First-principles data

| Compound | Space group | Method | Result |
|---|---|---|---|
| C₂₂H₃₀N₁₂O₈Zn | P1̄, no. 2 | r²SCAN+rVV10 | electron effective mass at 24° from the normal to the bc plane 5.7 m₀; electron effective mass at 6° from [011] 12 m₀; electron effective mass at 11° from [111̄] 48 m₀ |
| H3O2 | C2/c | r²SCAN+rVV10 | electron effective mass along the c axis 0.50 m₀; electron effective mass perpendicular to the bc plane 6.3 m₀ |
| LiAc₄Ti₃O₁₂ | P1̄, no. 2 | r²SCAN+U | electron effective mass at 2° from [11̄0] 2.2 m₀; electron effective mass at 3° from [110] 2.4 m₀; m_e* at 3° from the ab-plane normal 3.4 m₀ |
| YPO₄ (yttrium phosphate) | Cmcm, no. 63 | DFT (r2SCAN) | electron effective mass along the c axis 1.4 m₀; conduction-band effective mass along a 2.0 m₀; m_e*[010] 13 m₀ |
| Ca₃Sc₂(SeO₃)₆ | R3̄c, no. 167 | DFT (r2SCAN) | electron effective mass in the ab plane 4.0 m₀; electron effective mass along the c axis 3.2 m₀ |
| AlAs₃S₅Cl₄ | P2₁/m, no. 11 | r²SCAN+rVV10 | conduction-band effective mass along a 1.3 m₀; m_e*[010] 7.6 m₀; out-of-plane (⊥ ab) electron effective mass m* 26 m₀ |
| ordered Na₁.₅Li₁.₅MnCO₇P | P1, no. 1 | r²SCAN+U | electron effective mass at 15° from the normal to the bc plane 0.57 m₀; electron effective mass at 15° from the c axis 0.63 m₀; electron effective mass at 4° from the b axis 0.71 m₀ |
| Cs₂Ce₂ZrSe₆ | C2/m, no. 12 | r²SCAN+rVV10 | m_e*[010] 0.74 m₀; electron effective mass at 19° from [101] 1.1 m₀; electron effective mass at 8° from [101̄] 2.3 m₀ |
| Li₂UI₆ | P3̄1m, no. 162 | r²SCAN+rVV10 | electron effective mass in the ab plane 11 m₀; electron effective mass along the c axis 29 m₀ |
| RbAg₃Se₂ | C2/m, no. 12 | DFT (r2SCAN) | m_e*[010] 0.17 m₀; electron effective mass along the c axis 0.17 m₀; electron effective mass perpendicular to the bc plane 0.20 m₀ |
| CuP₃O₉ | P2₁2₁2₁, no. 19 | DFT (r2SCAN) | electron effective mass along the c axis 5.0 m₀; conduction-band effective mass along a 6.7 m₀; m_e*[010] 9.3 m₀ |
| TlHoGeBr₆ | P312, no. 149 | r²SCAN+rVV10 | electron effective mass in the ab plane 1.4 m₀; electron effective mass along the c axis 0.87 m₀ |
| YAl₃O₆ | C2/c, no. 15 | DFT (r2SCAN) | conduction-band effective mass at 26° from the a axis 0.48 m₀; m_e*[010] 0.54 m₀; m_e* at 26° from the ab-plane normal 0.59 m₀ |
| La₂MgCrO₆ | C2/m, no. 12 | r²SCAN+U | m_e*[010] 1.1 m₀; electron effective mass along the c axis 2.8 m₀ |
| TlPb₂InF₈ | P2/m, no. 10 | DFT (r2SCAN) | electron effective mass at 24° from the normal to the bc plane 0.64 m₀; electron effective mass at 10° from [101̄] 1.1 m₀; m_e*[010] 1.6 m₀ |
| K2Zn5P4 | Cmcm | DFT (r2SCAN) | conduction-band effective mass along a 0.20 m₀; electron effective mass along the c axis 0.26 m₀; m_e*[010] 0.30 m₀ |